Simulation summary

We ran GAM on the (001) face of AlCu₂Ag in Pmmn, orthorhombic (t_film = 14.0 Å) and found that its workfunction is 4.18 eV.

When LiSrBi in P4/nmm is calculated with DFT (LDA), the volume is 27.4 A^3/atom.

When a thin (001)-oriented layer of GaHg₂CsSe₄ (thickness t ≈ 9 Å (ordered-cell indices), Cd substitution at the outermost Hg sites) is calculated with vdW-DF, the electron affinity (EA) is 3.59 eV.

We ran DFT-r2SCAN on Nb5In2 in C2/m and found that its unit-cell parameter a is 10.08 angstrom, its b is 3.565 angstrom, its lattice constant c is 7.451 angstrom, its crystal density is 8.665 g cm⁻³, its average nearest-neighbor distance ⟨d_NN⟩ is 2.846 angstrom and its cell angle beta (conventional cell) is 96.52 °.

We ran r2SCAN+rVV10 on Ti₅Zr₃PN₇ in C222, orthorhombic (intermediate pair configuration) (remark: doubtful) and found that its pair interaction energy (negative = attractive) is 0.635 eV.

When ZnMg₂CaN in P4/mmm, tetragonal is calculated with PET-MAD-S 1.6 (machine-learned potential), the volume is 17.7 A^3/atom.

When neutral Srᵢ in Sn₂Mg₂Sr in P4/nmm, tetragonal (supercell of 30 atoms) is calculated with SCAN, the density of electronic states g(E) within roughly 0.4 eV on either side of the Fermi level is 0.182 states/eV per atom.

When ZnAuPd₂ in P4/mmm, tetragonal is calculated with DFT-PBEsol, the calculated bandgap is 0.00 eV.

We ran DFT-r2SCAN on neutral Pd_Pt (site 4 of 5) in GaPd₃Pt₁₂ in P4/mmm, tetragonal (supercell of 32 atoms) and found that its density of electronic states g(E) within roughly 0.4 eV on either side of the Fermi level is 1.210 states/eV per atom.

When the (100) surface of TiPt5 in Cmmm (3.9 Å film) is calculated with MEAM (force field), the surface energy is 2.62 J/m2.

When Pt₃Ti₂ in Cmcm, orthorhombic is calculated with DFT-PBEsol, the density of electronic states g(E) within roughly 0.2 eV on either side of the Fermi level is 0.653 states/eV per atom.

We ran DFT (LDA) on neutral V_Rb (site 2 of 2) in Rb₂Po₃ in Cc, monoclinic (rubidium-rich, 30 atoms/cell) (remark: doubtful: it includes the strain energy of another functional's geometry) and found that its formation energy is 2.59 eV.